Computed values

[r2SCAN] bixbyite In2O3 (space group Ia-3), Mo on In's site next to interstitial O, charge +1, C1 symmetry, atom: the defect's O, with 1 Mo, 2 In and 4 O as neighbours: Einstein frequency along the stiffest axis (all other atoms fixed) = 733 cm⁻¹, middle principal Einstein frequency of the atom with the rest of the lattice held fixed = 484 cm⁻¹, Einstein wavenumber along the softest principal axis (all other atoms fixed) = 279 cm⁻¹
[HSE06-D3(BJ)//r2SCAN+rVV10 with a ωB97M-V cluster correction] amorphous SiO₂ surface with a coverage of 4.1 OH/nm², etch step (*O)SiF3 + FNO(g) → *ONO + SiF4(g) (FNO breaking the last Si-O back bond; once the site has reacted with 2 HF), at the Si that starts bonded to F at 1.56, F at 1.57, F at 1.57 and O at 1.60 Å, whose 1.60 Å bond breaks, 1.45 nm² cell (remark: r2SCAN+rVV10 missed its lab check on barriers; a lower path may exist; one patch of a glass that a learned potential made; one site of one small amorphous model; the surface is metastable, as it has a lower form): transition state energy E_TS referenced to the free reactants = 0.03 eV